DFT results

Calculations on an O atom (bonded to 3 Ga; 2.40 Å from the defect) at an O vacancy (charge +2; the missing O was bonded to 3 Ga; nearest metals Ga at 1.9 Å, Ga at 2.0 Å, Ga at 2.1 Å, Ga at 2.7 Å and Ga at 2.9 Å) in amorphous Ga₂O₃ with LAK on r²SCAN geometries (remark: such values missed their lab check; a learned potential made the glass) yield a ¹⁷O quadrupole coupling constant (C_Q) of 6.62 MHz. Calculations on tricarbonyl(2,3-dimethylbutadiene)ruthenium adsorbed on bare RuO2(110) (coverage 0.85 per nm², intact) with r²SCAN+rVV10 (remark: the slab's magnetism is unchecked; the slab's magnetism is probably much exaggerated) yield an adsorbate charge state from Bader charge analysis (net charge, electron gain negative) of 1.27 e, a work function change upon adsorption of -1.57 eV and an absolute value of the Hirshfeld magnetic moment on the adsorbate of 0.05 Bohr magnetons. With rev-vdW-DF2//r²SCAN+rVV10, we obtain for the reaction MoCl5 → MoCl4* + Cl* at a full inhibitor layer of benzaldehyde (bound by benzaldehyde → C7H5O* + ½ H2; 2.0 per nm²), less one molecule per cell, on clean W(110) (surface cell area 1.48 nm²) (remark: not checked against measurements; its electronic state is in doubt) a transition-state energy relative to the separated reactants of -5.83 eV, a surface reaction barrier starting from the adsorbed state of 0.35 eV and a change in transition-state energy on inhibition, inhibited minus uninhibited, most favourable site on each surface of 0.31 eV. Calculations on the MoBr₄/HCHO process for Mo, MoBr₄(g) + 2 HCHO(g) → Mo(s) + 2 CO(g) + 4 HBr(g) with optB88-vdW//rev-vdW-DF2 (remark: this method missed its lab check, putting depositions too far uphill) yield an electronic energy change of the reaction, ΔE of 1.90 eV, a free energy change of the reaction at 200 °C, 1 bar of each gas of -0.28 eV, a free energy change of the reaction at 300 °C, 1 bar of each gas of -0.65 eV and a free energy change of the reaction at 400 °C, 1 bar of each gas of -1.03 eV.